compound & symmetry & system & theory & remark & result \\
\hline
ZnBa$_{3}$N$_{2}$O & #123 & (110) facet, film thickness 14.4 Å & r²SCAN & - & surface energy per unit area 0.41 J m-2 \\
Sc4Ir3 & R-3m & - & GGA-PBEsol & - & mean density of states in a window of roughly ±0.2 eV centred on E$_{F}$ 0.582 states/eV per atom; VRH shear modulus G 54.56 GPa; isotropic Young's modulus in the Voigt–Reuss–Hill (VRH) scheme 144.8 GPa; C$_{11}$ 213.7 GPa; C$_{12}$ 104.0 GPa; C$_{13}$ 106.9 GPa \\
BiScSb$_{2}$Se$_{6}$ & - & neutral Se-site vacancy (site 6 of 6) in a sheet, 20 atoms per supercell & HSE & - & theoretical largest eigenvalue gap in the neighborhood of the Fermi level 1.019 eV; theoretical E$_{gap}$ (HOMO-LUMO) 1.019 eV \\
delta-titanium mononitride & - & substitutional Sb impurity at the Ti site, 1 of 27 replaced & r²SCAN & doubtful: two programs disagree under PBEsol & energy of substitution 7.99 eV \\